DFT results

| crystal | space group | theory | remark | mixing energy relative to VS2N3Cl2 and VSe2N3Cl2 in the P-1 structure [meV per atom] |
|---|---|---|---|---|
| V2SeS3N6Cl4 | P1, triclinic | r2SCAN meta-GGA | doubtful: it includes the strain energy of another functional's geometry | -2.974 |
| V2Se3SN6Cl4 | P1, triclinic | r2SCAN meta-GGA | doubtful: it includes the strain energy of another functional's geometry | -7.681 |